First-principles data

DFT-PBEsol gives B substituting for Si at the Σ3 (111)[1-10] symmetric tilt grain boundary in fluorite NiSi2 (one solute atom per 0.88 nm²) (remark: not checked against measurements) a min E_seg vs. substitutional solute in bulk NiSi2 (E_seg < 0: segregation favored) of 0.06 eV.